KMg4Mn6O15 in Im-3m by r2SCAN => Curie temperature 349 K, mean field temperature 603 K, Curie Weiss temperature 603 K
Ir2Al8Ge in C2/m by r2SCAN => field gradient Vzz (Ir) -7.63 ×10²¹ V/m², field gradient's asymmetry (Ir) 0.47, quadrupole coupling size (Ir) 151 MHz, highest NQR line (Ir) 78.0 MHz
Te2SO7 in Pmn21 by r2SCAN+rVV10 => ideal switching field upper bound 46.1 MV/cm
Sr2PtGe2 in C2/m by r2SCAN => field gradient Vzz (Pt) 14.0 ×10²¹ V/m², field gradient's asymmetry (Pt) 0.02
B2AsP in P-4m2, B self-interstitial by HSE06 (remark: further charges may be stable) => transition level above valence band (+1/0) 0.71 eV, transition level below conduction band (+1/0) 1.09 eV, transition level above valence band (0/-1) 1.18 eV, transition level below conduction band (0/-1) 0.63 eV
K2NpI2Cl4 in C2/m by r2SCAN+rVV10 => distance to the next valence band of its spin 0.00 eV
Hf2ON2 in P1, N on the O site, Wyckoff site 1a, (x, y, z) = (0.22, 0.74, 0.21), atomic chemical potentials minimizing the defect formation energy by r2SCAN with HSE06 band edges (remark: further charges may be stable) => formation energy with Fermi level in mid gap 0.37 eV
GePN3 in P21 by r2SCAN => electron polaron mass 0.66 m_e, hole polaron mass 5.2 m_e
bcc Rb by LAK => elastic constant C33 3.5 GPa, elastic constant C44 1.8 GPa, elastic constant C66 1.8 GPa [experimental value: C44 = 1.71 GPa (cubic, single crystal, 170 K)]
Ba4AuAsI2 in P2/m by r2SCAN+rVV10 => volume 41 Å³/atom
orthorhombic PdSi(011) with a C49 ZrSi2(010) overlayer by r2SCAN+rVV10 (remark: the work of separation and contact potential missed their lab checks) => work of separation 2.77 J/m², contact potential -0.61 eV
Ca2AlSi2 in Immm by r2SCAN => daylight through a 10 nm film 30 %